Calculated properties

HSE06@PBE gives a (10-10)-oriented 4H-SiC surface (space group P63mc) (film thickness: 10.7 Å, termination: H) a valence band maximum below the vacuum level of 5.6 eV.

LDA predicts that a two-dimensional crystal of Mo2W2S5Se3 (space group Cm) (2 monolayers) (remark: doubtful) has a valence band maximum below the vacuum level of 5.2 eV.

vdW-DF-C09 predicts that the (11-20) surface of MgCdZnO3 (space group P3m1) (6.7 Å film) has a valence band maximum below the vacuum level of 5.5 eV.

PBEsol gives the (100) surface of Cs3BrI2 (space group Cmmm) (6.3 Å film) a valence band maximum below the vacuum level of 4.9 eV.